crystal  symmetry  system  functional  remark  result
V_As near the Al₂O₃/As-terminated GaAs(001) interface  -  3.6 Å into the GaAs from interface 1, the upper As-terminated (001) face of GaAs against Al2O3, at a site bonded to 4 Ga  HSE06  one site in one model; the defect moves or rebonds away from this site; not converged with the cell's size; this method missed its lab check; includes rebonding  offset ΔQ of the potential energy minima in the configuration coordinate diagram, -1/-3 32.2 amu^½ Å
4H-SiC  P6₃mc  Mg_Si–Si_C pair, on the quasi-cubic site of C and the quasi-cubic site of Si, net spin 0 μB at charge 0 and 1 μB at charge -1  r2SCAN  -  generalized coordinate change ΔQ, charge states 0/-1 1.08 amu^½ Å; maximum ionic displacement between the 0 and -1 charge states 0.14 Å
wurtzite GaN  P63mc  Ca on Ga's site next to a vacancy of Ga, net spin 2 μB at charge -2 and 1 μB at charge -3  HISS  one charge is never the lowest (negative U); the pair isn't bound at some charges  generalized coordinate change ΔQ, charge states -2/-3 1.75 amu^½ Å; maximum ionic displacement between the -2 and -3 charge states 0.12 Å
rhombohedral LaAlO₃  -  N_O center, total magnetic moment 1 μB for q = 0 and 0 μB for q = -1  HSE06  -  generalized coordinate change ΔQ, charge states 0/-1 2.59 amu^½ Å; maximum ionic displacement between the 0 and -1 charge states 0.12 Å
zircon (ZrSiO₄)  -  V_Zr center, total magnetic moment 0 μB for q = -2 and 1 μB for q = -3  r2SCAN  one charge is never the lowest (negative U)  generalized coordinate change ΔQ, charge states -2/-3 6.39 amu^½ Å; maximum ionic displacement between the -2 and -3 charge states 0.94 Å
interstitial Si near the interface of HfO2/SiO2 on Si(001)  -  2.5 Å into the amorphous HfO2 from interface 2, the first interface of SiO2 with HfO2, bonded to 1 Hf + 3 O at charge +2, bonded to 1 Hf + 3 O at charge 0  HSE06  one site in one model; one charge is only metastable; the glass itself may hold the carrier; includes a wider rearrangement of the stack; not converged with the cell's size; this method missed its lab check; includes rebonding  offset ΔQ of the potential energy minima in the configuration coordinate diagram, +2/0 14.0 amu^½ Å
Si  -  S_Si–Te_Si pair, total magnetic moment 1 μB for q = +1 and 0 μB for q = 0  HISS  depends on the cell's size  generalized coordinate change ΔQ, charge states +1/0 0.42 amu^½ Å; maximum ionic displacement between the +1 and 0 charge states 0.03 Å
Si2N2O  Cmc21  Fe on Si's site, net spin 3 μB at charge +1 and 4 μB at charge 0  DD-r2SCAN  the spin is unsure  generalized coordinate change ΔQ, charge states +1/0 1.19 amu^½ Å; maximum ionic displacement between the +1 and 0 charge states 0.11 Å
ordered Hf₀.₅Zr₀.₅O₂  Pc  Y_Zr–V_O pair, 1Hf+2Zr-coordinated O site (mean 2.11 Å), net spin polarization 1 μB in the 0 charge state and 0 μB in the -1 charge state, -1 state taken in its metastable configuration  HSE06  the pair isn't bound at some charges  generalized coordinate change ΔQ, charge states 0/-1 2.33 amu^½ Å; maximum ionic displacement between the 0 and -1 charge states 0.12 Å
antiferrodistortive SrTiO₃  -  Ag_Ti center, total magnetic moment 2 μB for q = -1 and 1 μB for q = -2  HISS  depends on the cell's size; may include a distortion of the host itself  generalized coordinate change ΔQ, charge states -1/-2 3.94 amu^½ Å; maximum ionic displacement between the -1 and -2 charge states 0.27 Å
baddeleyite (ZrO₂)  -  Nᵢ center, total magnetization (μB): 1 for q = 0, 0 for q = -1, metastable minimum for q = 0  HSE06  one charge is never the lowest (negative U)  generalized coordinate change ΔQ, charge states 0/-1 3.18 amu^½ Å; maximum ionic displacement between the 0 and -1 charge states 0.36 Å
gallium arsenide (GaAs)  -  Sb_Ga center, total magnetic moment 0 μB for q = +2 and 1 μB for q = +1  r2SCAN  -  generalized coordinate change ΔQ, charge states +2/+1 1.95 amu^½ Å; maximum ionic displacement between the +2 and +1 charge states 0.09 Å
A-type La₂O₃  -  Sn_La center, total magnetization (μB): 0 for q = -1, 1 for q = -2, metastable minimum for q = -1  DD-r2SCAN  one charge is never the lowest (negative U)  generalized coordinate change ΔQ, charge states -1/-2 9.69 amu^½ Å; maximum ionic displacement between the -1 and -2 charge states 0.63 Å
α-quartz SiO₂  -  Ge_Si–Naᵢ pair, total magnetization (μB): 0 for q = +1, 1 for q = 0, metastable minimum for q = 0  HSE06  one charge is never the lowest (negative U)  generalized coordinate change ΔQ, charge states +1/0 5.01 amu^½ Å; maximum ionic displacement between the +1 and 0 charge states 0.45 Å
zinc oxide (ZnO)  -  Ni_Zn center, total magnetic moment 3 μB for q = +1 and 2 μB for q = 0  DD-r2SCAN  -  generalized coordinate change ΔQ, charge states +1/0 1.57 amu^½ Å; maximum ionic displacement between the +1 and 0 charge states 0.18 Å
indium gallium zinc oxide (InGaZnO₄)  P2/m  Li_Zn–Fᵢ pair, cation-ordered structure, total magnetic moment 3 μB for q = +1 and 2 μB for q = 0, metastable configuration at q = 0  HSE06  the same atoms are lower as another defect  generalized coordinate change ΔQ, charge states +1/0 3.11 amu^½ Å; maximum ionic displacement between the +1 and 0 charge states 0.19 Å
C  Fd3̄m  Si_C–V_C pair, total magnetic moment 2 μB for q = 0 and 1 μB for q = -1  HISS  -  generalized coordinate change ΔQ, charge states 0/-1 0.81 amu^½ Å; maximum ionic displacement between the 0 and -1 charge states 0.13 Å
α-Al₂O₃  R3̄c  Si_Al–Hᵢ pair, total magnetization (μB): 1 for q = +1, 0 for q = 0, metastable minimum for q = +1  HSE06  one charge is never the lowest (negative U)  generalized coordinate change ΔQ, charge states +1/0 1.80 amu^½ Å; maximum ionic displacement between the +1 and 0 charge states 0.48 Å
gallium phosphide (GaP)  -  Pd_Ga center, total magnetic moment 3 μB for q = 0 and 2 μB for q = -1  DD-r2SCAN  the spin is unsure  generalized coordinate change ΔQ, charge states 0/-1 2.50 amu^½ Å; maximum ionic displacement between the 0 and -1 charge states 0.13 Å
missing Si atom near the Al₂O₃/4H-SiC(0001) interface  -  in 4H-SiC, 3.3 Å from interface 1 on the Si face (0001) facing Al₂O₃, bonded to 4 C  HSE06  one site in one model; the defect moves or rebonds away from this site; this method missed its lab check; includes rebonding  offset ΔQ of the potential energy minima in the configuration coordinate diagram, +1/-1 10.0 amu^½ Å
zinc selenide (ZnSe)  -  Ag_Zn center, total magnetic moment 1 μB for q = 0 and 0 μB for q = -1  HISS  -  generalized coordinate change ΔQ, charge states 0/-1 2.31 amu^½ Å; maximum ionic displacement between the 0 and -1 charge states 0.09 Å
rutile GeO₂  P4₂/mnm  Hg_Ge center, total magnetic moment 2 μB for q = 0 and 1 μB for q = -1  r2SCAN  -  generalized coordinate change ΔQ, charge states 0/-1 0.95 amu^½ Å; maximum ionic displacement between the 0 and -1 charge states 0.09 Å
monoclinic Ga₂O₃  -  Ca_Ga center, Ga sublattice position coordinated by 6 O atoms, mean separation 2.00 Å, total spin magnetization 1 μB (charge state 0), 0 μB (charge state -1)  HISS  -  generalized coordinate change ΔQ, charge states 0/-1 2.99 amu^½ Å; maximum ionic displacement between the 0 and -1 charge states 0.24 Å
monoclinic HfO₂  -  Feᵢ center, total magnetic moment 4 μB for q = +2 and 3 μB for q = +1  HSE06  -  generalized coordinate change ΔQ, charge states +2/+1 2.08 amu^½ Å; maximum ionic displacement between the +2 and +1 charge states 0.12 Å